Calculated properties

r2SCAN+rVV10 gives a freestanding (100)-oriented tetragonal Hf0.5Zr0.5O2 (P42/nmc) thin film with a thickness of 8 cation layers (Miller indices referred to a 3.6 × 3.6 × 5.2 Å cell, alternating Hf and Zr planes, 4 H2O adsorbed per 37 Å² cell on each surface) (remark: not checked against measurements; some molecules are loosely bound and turn easily; sensitive to the arrangement of H; the k-mesh can miss a band edge) an electron affinity (from the bulk band edge, mean of both faces) of 2.56 eV.

one-shot HSE06 on r2SCAN+rVV10 orbitals and geometries predicts that a free-standing (001) film of 6 cation layers cut from antipolar orthorhombic (Pbca) HfO2 (indexed on a 10.0 × 5.2 × 5.0 Å cell, at +1.5% biaxial strain, bare) (remark: not checked against measurements; the k-mesh can miss a band edge) has an electron affinity (from the bulk band edge, mean of both faces) of 2.13 eV.

one-shot HSE06 on r2SCAN+rVV10 orbitals and geometries predicts that a substrate-free ZrO2 film 10 cation layers thick, cut parallel to the (011) plane of the monoclinic P21/c crystal (unpassivated) (remark: not checked against measurements; the k-mesh can miss a band edge) has an electron affinity (from the bulk band edge, mean of both faces) of 1.70 eV.

one-shot HSE06 on r2SCAN+rVV10 orbitals and geometries gives a free-standing (10-10) film of 6 cation layers cut from wurtzite (P63mc) ZnO (2×1 cell, with 3 HF taken up on each face per 34 Å² cell) (remark: not checked against measurements; sensitive to the arrangement of H; the k-mesh can miss a band edge) an electron affinity (from the bulk band edge, mean of both faces) of 4.89 eV.

one-shot HSE06 on r2SCAN+rVV10 orbitals and geometries gives a free-standing (112) film of 6 cation layers cut from anatase (I41/amd) TiO2 (with 3 HF taken up on each face per 29 Å² cell) (remark: not checked against measurements; some molecules are loosely bound and turn easily; sensitive to the arrangement of H; one-shot gaps come out too wide in this compound; the k-mesh can miss a band edge) an electron affinity (mean of both faces) of 4.48 eV and a theoretical band gap (counting any surface states) of 4.3 eV.

one-shot HSE06 on r2SCAN+rVV10 orbitals and geometries predicts that a free-standing (01-11) film of 6 cation layers cut from hexagonal (P-3m1) La2O3 (indexed on a 3.9 × 3.9 × 6.1 Å cell, 2×1 cell, with 1 × (O replaced by 2 F) on each face per 55 Å² cell) (remark: not checked against measurements; the k-mesh can miss a band edge) has an electron affinity (from the bulk band edge, mean of both faces) of 1.16 eV.

one-shot HSE06 on r2SCAN+rVV10 orbitals and geometries predicts that a free-standing (100) film of 12 cation layers cut from rock salt (Fm-3m) MgO (bare) (remark: not checked against measurements; the k-mesh can miss a band edge) has an electron affinity (from the bulk band edge, mean of both faces) of -0.38 eV.

one-shot HSE06 on r2SCAN+rVV10 orbitals and geometries gives a free-standing (10-10) film of 8 cation layers cut from wurtzite (P63mc) AlN (bare) (remark: not checked against measurements; the k-mesh can miss a band edge) an electron affinity (from the bulk band edge, mean of both faces) of 1.22 eV.